DFT results

a-HfO2 slab with 6.7 surface OH per nm², reaction O-H* + InCp → O-In* + CpH (InCp = (cyclopentadienyl)indium) at a full inhibitor layer of (dimethylamino)trimethylsilane (bound by SiMe3(NMe2) + H* → SiC3H9* + C2H7N; 2.5 per nm²), 1.19 nm² supercell by r²SCAN+rVV10 (remark: not checked against measurements; one patch of a glass that a learned potential made) -> ETS relative to the separated reactants 0.56 eV, activation barrier relative to the adsorbed state 1.23 eV, transition-state energy difference between the inhibited and uninhibited surfaces (inhibited − uninhibited, each at its best site) 0.66 eV, energy change of reaction from isolated reactants to adsorbed products -0.38 eV, reaction energy between isolated reactants and isolated products 0.13 eV
clean TiN(100), reaction MoCl5 → MoCl4* + Cl* at a full inhibitor layer of 2,2,6,6-tetramethyl-3,5-heptanedione (enol) (bound by Hthd → C11H19O2* + ½ H2; 1.7 per nm²), less one molecule per cell,, 1.78 nm² supercell by optB88-vdW//r²SCAN+rVV10 (remark: not checked against measurements; its electronic state is in doubt) -> ETS relative to the separated reactants -5.32 eV, activation barrier relative to the adsorbed state 0.79 eV, transition-state energy difference between the inhibited and uninhibited surfaces (inhibited − uninhibited, each at its best site) -0.26 eV, energy change of reaction from isolated reactants to adsorbed products -6.09 eV
clean Ru(0001), reaction Mn(EtCp)2 → C14H17Mn* + H* (by C-H scission; Mn(EtCp)2 = bis(ethylcyclopentadienyl)manganese), 1.01 nm² supercell by optB88-vdW//r²SCAN+rVV10 (remark: r2SCAN+rVV10 missed its lab check on barriers; crowded by its periodic images; the gas's spin state is unsure) -> ETS relative to the separated reactants -3.77 eV
clean W(110), reaction WF6 → WF5* + F* at a full inhibitor layer of acetylacetone (enol) (bound by Hacac → C5H7O2* + ½ H2; 2.7 per nm²), less one molecule per cell,, 1.48 nm² supercell by r²SCAN+rVV10 (remark: not checked against measurements; an unconfirmed saddle) -> ETS relative to the separated reactants -2.57 eV, activation barrier relative to the adsorbed state 0.01 eV, transition-state energy difference between the inhibited and uninhibited surfaces (inhibited − uninhibited, each at its best site) -0.47 eV
a-SiO2 slab with 4.1 surface OH per nm², reaction O-H* + Ru(EtCp)2 → O-Ru(EtCp)* + EtCpH (Ru(EtCp)2 = bis(ethylcyclopentadienyl)ruthenium) at a full inhibitor layer of (dimethylamino)dimethyl(octyl)silane (bound by SiMe2(nOct)(NMe2) + H* → SiC10H23* + C2H7N; 2.8 per nm²), less one molecule per cell,, 1.45 nm² supercell by r²SCAN+rVV10 (remark: not checked against measurements; an unconfirmed saddle; one patch of a glass that a learned potential made; the reference layer relaxed to a lower form; the slab has a lower form) -> ETS relative to the separated reactants 1.21 eV, activation barrier relative to the adsorbed state 2.05 eV